{"compound": "Sb in Ag at 370 °C and −0.5 GPa", "method": "PBEsol barriers and modes in the five-frequency model", "remark": "positive pressure is hydrostatic tension", "log10 of the impurity diffusion coefficient in cm² s⁻¹": -14.51}
{"compound": "copper containing trace thallium at 250 °C", "method": "PBEsol barriers and modes in the five-frequency model", "log10 of the impurity diffusion coefficient in cm² s⁻¹": -19.15}
{"compound": "Si in the Al matrix at +0.7 GPa and a temperature of 190 °C", "method": "PBEsol barriers and modes in the five-frequency model", "remark": "positive pressure is hydrostatic tension", "log10 of the impurity diffusion coefficient in cm² s⁻¹": -15.33}
{"compound": "Cd in the Cu matrix at −0.8 GPa and a temperature of 490 °C", "method": "PBEsol barriers and modes in the five-frequency model", "remark": "positive pressure is hydrostatic tension", "log10 of the impurity diffusion coefficient in cm² s⁻¹": -15.03}
{"compound": "Sb in the Cu matrix at −1.5 GPa and a temperature of 392 °C", "method": "PBEsol barriers and modes in the five-frequency model", "remark": "positive pressure is hydrostatic tension", "log10 of the impurity diffusion coefficient in cm² s⁻¹": -15.61}
{"compound": "Au in the Cu matrix at +0.4 GPa and a temperature of 575 °C", "method": "PBEsol barriers and modes in the five-frequency model", "remark": "positive pressure is hydrostatic tension", "log10 of the impurity diffusion coefficient in cm² s⁻¹": -13.86}
{"compound": "Ag in the Rh matrix at −0.5 GPa and a temperature of 750 °C", "method": "PBEsol barriers and modes in the five-frequency model", "remark": "positive pressure is hydrostatic tension", "log10 of the impurity diffusion coefficient in cm² s⁻¹": -20.76}
{"compound": "In in the Ag matrix at −0.5 GPa and a temperature of 445 °C", "method": "PBEsol barriers and modes in the five-frequency model", "remark": "positive pressure is hydrostatic tension", "log10 of the impurity diffusion coefficient in cm² s⁻¹": -13.77}